First-principles data

When rhombohedral SnLiSe2 (space group R-3m, #166) is calculated with r2SCAN+rVV10, the volume per atom is 21.8 Å³/atom. We ran r2SCAN+rVV10 on trigonal Ta2CS2 (space group P3m1, #156) and found that its density ρ is 9.19 g cm⁻³, its decomposition energy ΔEd (compound minus competing phases) is -55 meV per atom, its cohesive energy (E_coh) is 7.20 eV atom⁻¹ and its electronic DOS g(EF) is 0.02 per eV per atom. When Ga2SnTeSe2 (space group P3m1) is calculated with r2SCAN+rVV10, the calculated band gap Eg is 0.58 eV. When orthorhombic Na2SiN2 (space group Ibam, #72) is calculated with HSE, the formation energy from the elements is -0.65 eV atom⁻¹. We ran r²SCAN on hexagonal LiNa5Sb2 (space group P-6m2, #187) and found that its volume per atom is 27.5 Å³/atom. We ran the learned potential PET-OMat, at its own relaxed structure and not DFT's on monoclinic CuSmCs2Se3 (space group C2/m, #12) and found that its MLIP-optimized volume is 32.85 Å³/atom, its MLFF formation energy at the MLFF-optimized geometry is -1.243 eV atom⁻¹ and its energy above hull after MLIP-only relaxation is 66 meV per atom. When tetragonal IrLiF4 (space group I-42m, #121) is calculated with r2SCAN+U, the formation energy from the elements is -2.09 eV atom⁻¹. We ran r2SCAN+rVV10 on monoclinic Tl8Rb2S5 (space group C2/m, #12) and found that its modulus of rigidity (G) is 7 GPa and its Young modulus is 19 GPa. We ran GGA-PBE on cubic MnTi (space group Pm-3m, #221) and found that its formation energy from the elements is -0.23 eV atom⁻¹. When rhombohedral FeBiO3 is calculated with HSE, the calculated band gap Eg is 3.55 eV. When orthorhombic FeMnCl4 (space group P2_12_12, #18) is calculated with r2SCAN+U, the magnetic moment is 0.00 μB per atom. When hexagonal Al3ScC3 (space group P6_3/mmc, #194) is calculated with r2SCAN+rVV10, the density ρ is 3.33 g cm⁻³, the decomposition energy ΔEd (compound minus competing phases) is -84 meV per atom and the cohesive energy (E_coh) is 6.02 eV atom⁻¹. We ran r²SCAN on tetragonal NiLaSrO4 (space group P4/mmm, #123) (remark: the magnetic order is undecided) and found that its magnetic moment is 0.00 μB per atom. We ran r²SCAN on cubic BeRu2Nb (space group Fm-3m, #225) and found that its calculated band gap Eg is 0.00 eV. When tetragonal BiV2 (space group I4/mmm, #139) (double counting: fixed, kelvin: 600) is calculated with PBEsol+DMFT at 600 K with a fixed double counting, paramagnetic, the paramagnetic DMFT band gap is 0.0 eV, the mass renormalisation factor within DMFT is 1.7, the DMFT-calculated electronic heat capacity coefficient per f.u. is 8.0 mJ/(mol K²), the largest long-lived local moment along one axis in paramagnetic DMFT is 0.8 μB and the largest unscreened (instantaneous) local moment along one axis within DMFT is 2.14 μB. When tetragonal LuSF (space group P4/nmm, #129) is calculated with mBJ, the calculated minimum direct gap minus fundamental gap with the modified Becke–Johnson potential is 0.00 eV.